Calculated properties

Sc5Hf3N8 [R-3m], element: N
functional: r²SCAN, harmonic
one-dimensional root-mean-square displacement of nitrogen at 298 K from r2SCAN: 0.059 Å